DFT results

Formula, Symmetry, Case, Functional, Result
GaAl, P-6m2, on the lattice of MgGa, HSE06 hybrid DFT, density of states within about 0.2 eV of the Fermi level 0.373 states/eV per atom; mean Fermi velocity 17.08 10⁵ m/s
PdCu4Sb, F-43m, -, MACE-MPA-0 (machine-learned potential), longitudinal speed of sound in a polycrystal 4.037 km/s; transverse speed of sound in a polycrystal 1.858 km/s; elastic Debye temperature 257.1 K
Cd2ZnBeS2Se2, Pm, -, PET-OMAD-S (machine-learned potential), bulk modulus 64 GPa
Ga4InSb5, R3m, +2.4% biaxial strain in the (0001) plane, r2SCAN meta-GGA, volume 31.2 Å³ per atom